Simulation summary

Cu2ZnSI2 in Cmc2_1 was studied in r²SCAN+rVV10, where its quadrupole coupling size (Zn) equals 24.3 MHz, its highest NQR line (Zn) equals 7.00 MHz, its field gradient Vzz (S) equals 3.76 ×10²¹ V/m², its field gradient's asymmetry (S) equals 0.71, its quadrupole coupling size (S) equals 6.31 MHz and its highest NQR line (S) equals 3.41 MHz.